- low-density non-crystalline InGaZnO₄ (mass density 5.24 g/cm³), O atom (bonded to 2 Ga and 1 Zn; 2.91 Å from the defect) at an O vacancy holding one H (charge +1; as H on metal; the missing O was bonded to 2 In and 1 Zn; nearest metals In at 2.0 Å, In at 2.1 Å, Zn at 2.2 Å, Zn at 3.1 Å and Ga at 3.2 Å): LAK on r²SCAN geometries (remark: such values missed their lab check; a learned potential made the glass; the sign means little, as η is near 1) ¹⁷O C_Q 3.22 MHz